[r2SCAN+rVV10] homoepitaxial Cu adatom at a close-packed step of Cu(100), Mg solute atoms sitting in every other site of the step edge (remark: this method missed its lab check on metal adatoms; the added element's arrangement is assumed; one such structure, met by chance): E_ads (free-atom reference) after it has entered or rearranged the surface = -4.153 eV